First-principles data

r²SCAN+rVV10 gives AlGaAg2Te4 (I-4, no. 82) a density of 5.66 g/cm³, an energy above competing phases of 1 meV/atom and a cohesive energy of 3.24 eV/atom.
r²SCAN+U predicts that CrAl3O6 (R3, no. 146) has a density of 4.31 g/cm³ and an energy above competing phases of 16 meV/atom.
DFT (r2SCAN) predicts that Ti3CrTe6 (C2/m, no. 12) has a density of 6.05 g/cm³, an energy above competing phases of 28 meV/atom, a cohesive energy of 3.86 eV/atom and a states at Fermi level of 0.47 per eV per atom.
DFT (r2SCAN) gives gallium antimonide a density of 5.52 g/cm³, an energy above competing phases of -235 meV/atom and a cohesive energy of 2.93 eV/atom. When it is measured, the density is 5.65 g/cm³ (sphalerite, X-ray density) and the cohesive energy is 138.4 kcal/mol (sphalerite, heat of atomization from formation and evaporation heats).
DFT (r2SCAN) predicts that Mo3Cr (Fm-3m) has a density of 9.56 g/cm³, an energy above competing phases of 116 meV/atom, a cohesive energy of 4.98 eV/atom and a states at Fermi level of 0.48 per eV per atom.
DFT (r2SCAN) predicts that Zr2P3S (P4mm, no. 99) has a density of 5.01 g/cm³, an energy above competing phases of 36 meV/atom, a cohesive energy of 5.32 eV/atom and a states at Fermi level of 0.18 per eV per atom.
DFT (r2SCAN) predicts that ZrTi2Ga4 (I4/mmm) has a density of 6.68 g/cm³, an energy above competing phases of -6 meV/atom, a cohesive energy of 4.35 eV/atom and a states at Fermi level of 0.61 per eV per atom.
r²SCAN+rVV10 predicts that SnCa3Te4 (P4/mmm, no. 123) has a density of 4.85 g/cm³, an energy above competing phases of 12 meV/atom and a cohesive energy of 4.02 eV/atom.